First-principles data

[ωB97X-D3(BJ)] gaseous CHBrI⁻, singlet, anion of: bromoiodomethyl radical: vibrational wavenumber in the harmonic approximation (mode 1 out of 6, lowest first) = 127 1/cm, vibrational wavenumber in the harmonic approximation (mode 2 out of 6, lowest first) = 431 1/cm, vibrational wavenumber in the harmonic approximation (mode 3 out of 6, lowest first) = 475 1/cm, vibrational wavenumber in the harmonic approximation (mode 4 out of 6, lowest first) = 951 1/cm, vibrational wavenumber in the harmonic approximation (mode 5 out of 6, lowest first) = 1150 1/cm, vibrational wavenumber in the harmonic approximation (mode 6 out of 6, lowest first) = 3000 1/cm
[PBEsol at r2SCAN's lattice] silicon, oxygen-selenium pair (Oᵢ–Se_Si), charge +2, Cs symmetry, local vibrational mode: the 2nd highest of 2, mostly of atoms other than the defect's O: harmonic frequency calculated in the 64-atom host supercell with one k-point = 625 1/cm
[PBEsol at r2SCAN's lattice] indium phosphide, silicon-phosphorus pair (SiIn–PIn), charge +1, Cs symmetry, local vibrational mode: the 3rd highest of 10 found about its light atoms (remark: the defect has a further local mode, which wasn't calculated; further local modes may be missing): harmonic frequency calculated in the 64-atom host supercell with one k-point = 388 1/cm
[PBEsol] hydroxylated monoclinic HfO2(001), with 7.6 bridging OH per nm², band of the symmetric Si-C stretch of CH3 bonded to Si (one mode per cell) at the reacting site after the step O-H* + SiMe3(NMe2) → O-SiMe3* + HNMe2, 1.1 nm² cell (remark: such values missed their lab check in r2SCAN+rVV10; the product may have lower forms): harmonic wavenumber = 610 1/cm
[PBEsol] hydroxylated α-cristobalite SiO₂(101) (single silanols, 4.9 OH/nm²), band of the O-H stretch of weakly hydrogen-bonded OH bonded to Si (the higher in wavenumber of 2 such; one mode per cell) at the reacting site before the step Hf-O-H* + HfCl4 → Hf-O-HfCl3* + HCl (earlier: HfCl4 binds at O-H and loses Cl as HCl, then H2O replaces the grafted group's Cl with OH, releasing HCl (three times)), A_cell = 1.6 nm² (remark: such values missed their lab check in r2SCAN+rVV10): harmonic wavenumber = 3590 1/cm
[r2SCAN+rVV10] (2×1)-reconstructed Ge(100) surface with each dimer atom capped by a single H, band of the Ge-H stretch of GeH bonded to three Ge (2 modes per cell) at the reacting site after the step Ge-H* + MoO2Cl2 → Ge-MoO2Cl* + HCl, A_cell = 1.3 nm² (remark: the product may have lower forms): intensity-weighted centroid of the harmonic frequencies = 2087 1/cm, anharmonicity-corrected wavenumber (Morse model) = 2007 1/cm, harmonic wavenumber after deuteration (H → D) = 1486 1/cm
[RPBE at r2SCAN's lattice] beta-Ga2O3 (C2/m), Li on Ga's site next to interstitial H, charge +1, at a 4-fold site of Ga, Cs symmetry, local vibrational mode: the 2nd highest of 2 found about its light atoms, a bend or wag of H across its bond to O (remark: further local modes may be missing): harmonic wavenumber = 858 1/cm
[PBEsol] clean W(110) surface, band of the in-plane vibration of H bonded to three W (mixed with the up-and-down vibration of H bonded to three W; the higher in wavenumber of 2 such; 2 modes per cell) at the reacting site after the step H2 → H* + H* (H2 dissociates at a bond to H), A_cell = 1.1 nm² (remark: such values missed their lab check in r2SCAN+rVV10; the product may have lower forms): intensity-weighted centroid of the harmonic frequencies = 837 1/cm
[ωB97X-D3(BJ)] gaseous SbO2⁺, triplet, cation of: antimony dioxide (remark: a ground state's spin is unsure): vibrational wavenumber in the harmonic approximation (mode 1 out of 3, lowest first) = 212 1/cm, vibrational wavenumber in the harmonic approximation (mode 2 out of 3, lowest first) = 644 1/cm, vibrational wavenumber in the harmonic approximation (mode 3 out of 3, lowest first) = 702 1/cm
[r²SCAN] magnesium oxide, hydrogen-hydrogen pair (Hᵢ–Hᵢ), charge 0, C3v symmetry, local vibrational mode: the highest of 4, mainly a stretch of H-H (remark: the structure may be metastable in r2SCAN; the structure changed as it relaxed; rough, as the stretch pulls hard on its neighbours): harmonic wavenumber = 3474 1/cm, harmonic frequency calculated in the 78-atom host supercell with one k-point = 3496 1/cm, harmonic frequency with both H atoms of the defect replaced by D = 2460 1/cm
[r²SCAN] 4H-SiC (P63mc), Mg on Si's site next to interstitial O, 4H polytype, charge -2, C1 symmetry, further mode above the host's phonon bands: the only one, largest on a C with 3 Si and 1 Mg as neighbours: harmonic wavenumber = 978 1/cm
[PBEsol at r2SCAN's lattice] monoclinic zirconia (P2₁/c), hydrogen-nitrogen pair (Hᵢ–N_O), charge +2, at a 3-fold site of O, C1 symmetry, local vibrational mode: the 3rd highest of 3, mainly a stretch of O-N (remark: its lab check passed, but had no case like this): harmonic wavenumber = 894 1/cm